Computed values

- AgCl6LuNa2 [P21/c]: DFT (r2SCAN) calculated VBM–CBM gap 4.1 eV
- CuSb4Sc4 [P-43m]: DFT (r2SCAN) net spin moment 0.0 μB per atom
- CaFe3O4 [P42/mmc]: DFT (PBE) maximum local magnetic moment 2.86 Bohr magnetons, saturation magnetisation μ_0M_s 0.54 T, abs((N_↑ − N_↓)/(N_↑ + N_↓)) at EF 37 %, energy gain of the FM state over the most stable alternative spin configuration -35 meV per magnetic atom
- Cu2F7NaPb [Cc]: DFT (r2SCAN) maximum local magnetic moment 0.76 Bohr magnetons, saturation magnetisation μ_0M_s 0.00 T, energy gain of the FM state over the most stable alternative spin configuration -12 meV per magnetic atom
- Ca2U2N5 [Cmcm]: DFT (r2SCAN) maximum local magnetic moment 0.84 Bohr magnetons, saturation magnetisation μ_0M_s 0.00 T, energy gain of the FM state over the most stable alternative spin configuration -2 meV per magnetic atom
- Cl2CsRb [R-3m]: DFT (r2SCAN) formation enthalpy -2.2 eV per atom
- Al [Im-3m]: DFT (r2SCAN) net spin moment 0.0 μB per atom
- BrCl3S [I-43m]: r2SCAN+D4 atomic volume 29 A^3/atom